| Crystal | Symmetry | Case | Functional | Remark | Result |
|---|---|---|---|---|---|
| Nb-Ni-Pt compound Nb8NiPt3 | C2/m | - | DFT (PBEsol) | - | B_0 219 GPa |
| Sr2Rh4Sn3Sb (strontium rhodium tin antimonide) | P-4m2 | neutral Sb on the Rh site (site 2 of 3), 30-atom cell | r²SCAN+SOC | - | mean density of states in a window of roughly ±0.4 eV centred on E_F 0.505 states/eV per atom |
| Rh2In2Sn | P4/mbm | (100) surface, 10.6 Å film | v2-sregTM | - | mean density of states in a window of roughly ±0.2 eV centred on E_F 0.593 states/eV per atom |
| GdPtP (gadolinium platinum phosphide) | P-6m2 | (11-20) face, 8.2 Å film | hybrid DFT (HSE06) | - | mean density of states in a window of roughly ±0.2 eV centred on E_F 0.192 states/eV per atom; spin polarization near the Fermi level 21.09 %; largest on-site spin moment 7.097 Bohr magnetons |
| Na2TeF6 | P312 | - | DFT (r2SCAN) | - | hole effective mass (harmonic mean over directions) 2.950 m0 |
| Sc3Pd2Cu | P-3m1 | - | MACE-MPA-0 (machine-learned potential) | without LO-TO splitting | maximum zone-center phonon frequency (no LO-TO splitting) 186 cm⁻¹ |
| BaAl2S2Se2 | Cccm | As incorporated on the S sublattice, 1 in 8 | DFT (r2SCAN) | - | total magnetization of the cell 1 Bohr magnetons; largest on-site spin moment 0.395 Bohr magnetons |
| Ti-Mn-Co compound Ti4MnCo5 | P4/mmm | (110) face, 4.2 Å film | DFT (r2SCAN) | doubtful | E_vac − E_F 4.19 eV |
| Cs2Cd2OSe2 | C2/m | - | r²SCAN+D4 | - | hole effective mass (harmonic mean over directions) 0.739 m0 |
| La-Pt-Ga compound La3Pt4Ga4 | C2/m | Ni incorporated on the Pt sublattice (6-fold site), 1 in 12 | DFT (r2SCAN) | - | lattice parameter a 8.469 Å; cell parameter along the b axis 14.43 Å; c lattice constant 4.210 Å; ⟨d⟩ from the doped site to its 6 NNs 2.553 Å; relative change in volume per atom -0.839 % |
| Mg4Sc5Rh | P4/mmm | - | DFT (r2SCAN) | - | lattice parameter a 3.276 Å; c lattice constant 20.60 Å; ρ 3.192 g/cc; mean distance to the closest neighbouring atom 3.050 Å; minimum interatomic distance 2.780 Å |
| BaSc2As2 | I4/mmm | (100) surface, 8.8 Å film | vdW-DF3-opt1 | - | E_vac − E_F 3.60 eV |